First-principles data

Compound; Space group; Theory; Heat of formation [eV per atom]
Al6IrNi3Pt2; Amm2; PET-OMat-S (machine-learned potential); -0.79